First-principles data

formula, system, functional, remark, average inverse relaxation time for phonon-defect scattering at 2 THz [ns⁻¹], average inverse relaxation time for phonon-defect scattering at 3 THz [ns⁻¹], average inverse relaxation time for phonon-defect scattering at 4 THz [ns⁻¹], average inverse relaxation time for phonon-defect scattering at 6 THz [ns⁻¹], average inverse relaxation time for phonon-defect scattering at 8 THz [ns⁻¹], average inverse relaxation time for phonon-defect scattering at 12 THz [ns⁻¹]
wurtzite AlN, "Zr_Al, 1 × 10^20 defects per cm^3, each with charge -1 and 2 unpaired electrons, no phonon scattering by free carriers", HSE06 (partly with r2SCAN force constants) + T-matrix and Boltzmann transport, "the same calculation in r2SCAN missed its lab check on dopants that give free carriers; the defect's scattering is probably a little low; leaves out scattering by the defect's spin or reorientation; from a small supercell, whose images affect the defect strongly", 2.3, 30, 440, 200, 140, 150